Calculated properties

| formula | symmetry | functional | result |
|---|---|---|---|
| monoclinic SrCd<sub>5</sub>O<sub>6</sub> | C2/m | DFT-HSE06 | average distance between Cd and its 6 nearest neighbours 2.372 Å |
| monoclinic CaCdV<sub>2</sub>O<sub>7</sub> | C2 | DFT-r2SCAN | average distance between Cd and its 6 nearest neighbours 2.312 Å; average distance between Ca and its 6 nearest neighbours 2.364 Å |
| monoclinic H<sub>2</sub>CdO<sub>2</sub> | - | DFT-r2SCAN | average distance between Cd and its 6 nearest neighbours 2.330 Å |
| orthorhombic ordered Mg<sub>0.75</sub>Cd<sub>0.25</sub>F<sub>2</sub> | Immm | DFT-r2SCAN | average distance between Cd and its 6 nearest neighbours 2.195 Å |
| monoclinic SrIrZnCd | Cm | DFT-r2SCAN | average distance between Cd and its 6 nearest neighbours 2.695 Å |